First-principles data

| crystal | space group | functional | result |
|---|---|---|---|
| C2H12Cl4N4O2OsS2 | P-4 | r2SCAN+rVV10 | V$_{zz}$ at the Os nucleus 31.7 ×10²¹ V/m²; electric field gradient asymmetry η at the osmium nucleus 0.53; abs(C$_Q$) for Os 659 MHz; highest nuclear quadrupole resonance frequency of osmium 345 MHz; V$_{zz}$ at the C nucleus 3.19 ×10²¹ V/m²; electric field gradient asymmetry η at the carbon nucleus 0.08 |
| PtZrLi | Cmcm | DFT (r2SCAN) | V$_{zz}$ at the Pt nucleus 7.11 ×10²¹ V/m²; electric field gradient asymmetry η at the platinum nucleus 0.92 |
| L12 Ir$_3$Ti | - | DFT (r2SCAN) | V$_{zz}$ at the Ir nucleus -3.56 ×10²¹ V/m²; electric field gradient asymmetry η at the iridium nucleus 0.00; abs(C$_Q$) for Ir 70.2 MHz; highest nuclear quadrupole resonance frequency of iridium 35.1 MHz |
| In$_3$Pt$_{12}$Hf | P4/mmm | DFT (r2SCAN) | V$_{zz}$ at the Hf nucleus -2.23 ×10²¹ V/m²; abs(C$_Q$) for Hf 181 MHz; highest nuclear quadrupole resonance frequency of hafnium 38.9 MHz |